Computed values

HfOSe in P2₁3 by r2SCAN with spin–orbit coupling -> spin-orbit split-off energy 0.46 eV, spin splitting of the valence band 0.00 meV, spin-splitting energy ΔE (CB) 87 meV